Computed values

B3LYP-D4/C-PCM gives the intermediate that forms as HCl cleaves the Zr–O bond of an aqueous ZrF$_{3}$-OZr(OH)$_{3}$ cluster representing ZrO$_{2}$ (3 further explicit waters, etchant at 1 mol/L, its parts already together, a path on which the metal first binds the new group; at this point: with the bond whole and a new group other than water on the metal) a distance between the central Zr and the leaving O of 2.128 angstrom, a new-bond length d(Zr–Cl) of 2.502 angstrom and a new bond–leaving group bond angle of 166 °.
rev-vdW-DF2 gives N on S's site beside N on S's site in the same plane in free-standing monolayer 2H-MoS2 (remark: a lower bound, as the guest's own compounds aren't counted; not checked against measurements) a formation energy of the neutral defect under Mo-rich conditions, with μ_N referenced to N$_{2}$ gas of 0.72 eV and a formation energy of the neutral defect under S-rich conditions, with μ_N referenced to N$_{2}$ gas of 3.40 eV.
transition-state theory on rev-vdW-DF2//r²SCAN+rVV10 predicts that the reaction Si(OH)(OtBu)3 → C12H27O4Si* + H* (by O-H scission, opening one of the surface's Si-O bonds; Si(OH)(OtBu)3 = tris(tert-butoxy)(hydroxy)silane) on methylated a-SiO$_{2}$ slab modeling SiOCH, bearing 2.8 Si-CH$_{3}$ groups and 1.4 OH groups per nm² (1.45 nm² cell, gas at 10 Pa) (remark: this method missed its lab check on sticking probabilities; a lower path may exist; one patch of a glass that a learned potential made; the slab may have a lower form; with estimated vibrations) has a log10 k$_{fwd}$ (k$_{fwd}$ in s⁻¹, adsorbed reactant) at 250 °C of -1.4.
scalar-relativistic MP2 predicts that the Sr + W system (two neutral atoms in free space) (lowest electronic state found, head-on collision, by centre-of-mass energy) (remark: not checked against measurements; lacks spin-orbit coupling, which matters here; less sure, as one determinant describes the pair poorly) has an apsis of the collision at 1 eV of 2.287 angstrom.
PBEsol on HSE06 geometries predicts that a nitrogen atom occupying an oxygen lattice site (N$_\text{O}$) in beta-Ga$_{2}$O$_{3}$ (C2/m) (charge 0, spin 1/2, on the O site with 3 Ga at a mean 1.87 Å, about Cs symmetry, nucleus: Ga with 3 O at 1.84 to 1.87 Å and 1 N at 1.88 Å, 1.88 Å from the atom with the most spin, mean of 2 alike) (remark: the isotropic part lacks core polarization) has a ⁶⁹Ga isotropic hyperfine coupling of -115 MHz and a dipolar hyperfine coupling T(⁶⁹Ga) (A∥ = A$_{iso}$ + 2T) of 2.84 MHz.
optB88-vdW//rev-vdW-DF2 gives Al(CH$_{3}$)Br(a) → Al(CH$_{3}$)(a) + Br(a) on the Mo(111) facet (remark: this method puts whole depositions too far uphill) a reaction energy with each species adsorbed separately of -0.34 eV.
r²SCAN-D4//ωB97X-D3(BJ) gives the gas-phase dissociative electron attachment e⁻ + SiMe2(vinyl) → SiMe(vinyl)⁻ + CH3 (remark: not checked against measurements) a 0 K thermochemical threshold energy of 1.76 eV.
r²SCAN+rVV10 gives Dy-doped monoclinic HfO$_{2}$ (P21/c) with Dy on 18.8% of cation sites and charge-compensating vacancies on 4.69% of O sites (stress-free, one quasi-random Hf26Dy6O61 cell) a mean net Bader charge of Dy of 2.19 e, a mean net Bader charge of Hf of 2.71 e and a mean net Bader charge of O of -1.37 e.
transition-state theory on r²SCAN-D4//PBE0-D3(BJ) predicts that the gas-phase reaction Mg(OtBu)2 + NH3 → Mg(NH2)(OtBu) + tBuOH (remark: not checked against measurements; the saddle lies below the separated products; the reactants first form a complex; the barrier from the reactants' complex may be much higher) has a base-10 logarithm of the per-molecule reaction rate in s⁻¹ at 200 °C and p(co-reactant) = 100 Pa of 1.5, a base-10 logarithm of the per-molecule reaction rate in s⁻¹ at 300 °C and p(co-reactant) = 100 Pa of 2.8 and a base-10 logarithm of the per-molecule reaction rate in s⁻¹ at 400 °C and p(co-reactant) = 100 Pa of 3.6.
r²SCAN+rVV10//rev-vdW-DF2 gives TaCl$_{3}$(a) → TaCl$_{2}$(a) + Cl(a) on the Si-terminated (10$\bar{1}$2) face of TaSi$_{2}$ (remark: the same calculation in rev-vdW-DF2 missed its lab check; the surface itself rearranges; the saddle is mainly another motion than the bond's breaking) an E$_{a}$ from the adsorbed reactant of 0.59 eV.
rev-vdW-DF2 predicts that Mn at the coincidence interface of Cu(111) with two sheets of graphene (one solute atom per 0.66 nm², matched at 12:13 surface cells, rotated by 16.1°, graphene strained by -1.5% and -1.5%) (remark: the same calculation in r2SCAN missed its lab check; an idealized interface, with no sites tried inside the graphene) has a Rice-Wang strengthening energy per solute atom (negative if embrittling) with the solute on the graphene fracture surface of 3.19 eV.
transition-state theory on optB88-vdW//r²SCAN+rVV10 (no better than guessing on published processes) gives the initial uptake of bis(ethylcyclopentadienyl)ruthenium with no inhibitor on bare Mo(110) versus methylated amorphous SiO2 (a model of SiOCH), with 2.8 Si-CH3 and 1.4 OH per nm² (precursor at 10 Pa) (remark: r2SCAN+rVV10 missed its lab check on sticking probabilities; first steps on ideal surfaces, not a film's selectivity; one patch of a glass that a learned potential made; the slab may have a lower form; this approach missed its lab check on selectivity; uptake on Mo(110) may be too high; uptake on SiOCH may be too high) a log10 of the Mo(110)/SiOCH uptake rate ratio at 250 °C of 14.7 and a log10 of the Mo(110)/SiOCH uptake rate ratio at 350 °C of 12.4.
transition-state theory on rev-vdW-DF2//r²SCAN+rVV10 predicts that tetrakis(dimethylamido)hafnium adsorbed on a full inhibitor layer of C6H6 (bound by C6H6 → C6H5* + ½ H2; 2.7 per nm²) on clean tungsten (110) surface (1.48 nm² cell, gas at 10 Pa) (remark: not checked against measurements; with estimated vibrations) has a log10 of the equilibrium fractional coverage by the intact molecule at 250 °C, ignoring reactions of -8.5.
harmonic transition-state theory on RPBE//rev-vdW-DF2 predicts that CCO(a) → C2(a) + O(a) on the Ru(10$\bar{1}$5) facet has a log10 of the rate constant of the forward reaction in s⁻¹ at 200 °C of 1.1, a log10 of the rate constant of the forward reaction in s⁻¹ at 300 °C of 3.2, a log10 of the rate constant of the forward reaction in s⁻¹ at 400 °C of 4.7 and a log10 of the reverse reaction rate per site in s⁻¹ at unit coverages and 300 °C of -4.7.
harmonic transition-state theory on optB88-vdW//rev-vdW-DF2 gives the reaction cyclo[CCCHCHCH]* → CCHCHCHC* on Si-terminated C49-TiSi2(021) (axes a < c < b) (remark: the same calculation in rev-vdW-DF2 missed its lab check on barriers; a much lower path may exist) a log10 of the rate constant of the forward reaction in s⁻¹ at 200 °C of -0.6, a log10 of the rate constant of the forward reaction in s⁻¹ at 300 °C of 2.0, a log10 of the rate constant of the forward reaction in s⁻¹ at 400 °C of 3.8 and a log10(k$_{rev}$/s⁻¹) at 300 °C of 3.5.
rev-vdW-DF2 predicts that AlCl2F surface species on an Al3Ta(110) slab with aluminum termination (remark: this method missed its lab check) has an adsorbate binding energy (negative = attractive) of -2.39 eV and a formation energy taking Al(s), HCl(g), HF(g) and H$_{2}$(g) as the reference states of -5.64 eV.
PW6B95-D3(BJ)//ωB97X-D3(BJ) predicts that the product adduct in the gas-phase ligand-exchange reaction of GeCl$_{4}$ with AlI$_{3}$ to give GeCl$_{3}$I and AlClI$_{2}$ (singlet) (remark: not checked against measurements) has a H − H(separated reactants) at 298 K of -56.6 kJ mol⁻¹.
HSE06 predicts that H interstitial near the amorphous Al$_{2}$O$_{3}$/amorphous InGaZnO$_{4}$ interface (0.1 Å into the amorphous Al2O3 from interface 2, bonded to 1 O at charge +1, bonded to 1 Ga at charge -1) (remark: one site in one model; the H stays a proton, with its electrons on the stack's own atoms; this method missed its lab check) has an isotropic 69Ga hyperfine parameter at the most spin-polarized atom in charge state 0 of 3041.5 MHz.
PBEsol predicts that Pb$_{3}$Pd$_{5}$ (C2/c) (r2SCAN structure, axes c < b < a) has a ρ×λ figure of merit (constant mean free path, from the isotropic average of the conductivity tensor) of 18.0 ×10⁻¹⁶ Ω m².
r²SCAN predicts that charge-compensated wurtzite GaN with 2.08% of the cation sites and 2.08% of the N sites vacant (stress-free, Ga47N47 cell, uniform polarization reversal through the layered hexagonal structure) (remark: the same calculation in r2SCAN+rVV10 missed its lab check; real films switch at far lower fields) has an E$_{c}$,int from the path's maximum slope, forward direction of 39.7 MV/cm and an intrinsic switching field from the maximum slope of the energy path, backward of 39.7 MV/cm.
rev-vdW-DF2 gives the reaction NH2* + O* → NH* + OH* on Si-terminated MnP-type RhSi(011) (axes b < a < c) a N–H distance in the transition state, breaking bond of 1.32 angstrom, a hydrogen-oxygen distance in the activated complex (bond being formed) of 1.22 angstrom, a ν$_{imag}$ of the transition state (magnitude, slab frozen) of 1122 cm-1, a net charge on the adsorbate at the saddle point (Bader partitioning) of -1.92 e and a ZPVE correction to the forward barrier height of -0.09 eV.
ωB97M-V/SMD//B3LYP-D4 with 12 explicit outer waters and a learned potential's vibrations gives the aqueous conversion of [Ga(H2P2O7)(H2O)4]⁺ (octahedral, singlet, ligand bound by 2 phosphoryl O, protonated at phosphoryl O ×2) to [Ga(H2P2O7)(H2O)5]⁺ (octahedral, singlet, ligand bound by 1 phosphoryl O, protonated at phosphoryl O ×2) (balanced by liquid water; ligand, in any protonation state: pyrophosphate) (remark: not checked against measurements; unsure by about 10 kJ/mol) a standard ΔG at 25 °C of 15.0 kJ mol⁻¹.
optB86b-vdW predicts that an antiparallel bilayer of WSi2N4 in AbBcBbA BaAcAaB stacking (sites lettered from the bottom, anions in capitals) (remark: not checked against measurements; sensitive to the choice of valence shells) has a vertical separation between the closest atomic planes of neighboring layers of 2.885 angstrom.
HSE06 gives an iridium atom occupying a silicon lattice site (Ir$_\text{Si}$) in β-Si$_{3}$N$_{4}$ (in its lowest form at each charge) (remark: the supercell may bias an open shell's anisotropy; not checked against measurements) a lowest principal elastic dipole moment at charge 0 (positive sign: defect expands the lattice) of -0.2 eV, an intermediate principal elastic dipole component, charge 0 (sign convention: positive = expansive) of 10.4 eV and a highest principal component of the elastic dipole tensor, P$_{max}$ (charge state 0, positive for expansion of the host) of 19.1 eV.